DFT results

* K₂Zn₂AsSb (P-6m2): WC formation energy per atom -0.4 eV atom⁻¹
* VGaO₃ (R-3), constrained to the VAlO₃ lattice: MS-B86bl magnetic moment 0.4 μB per atom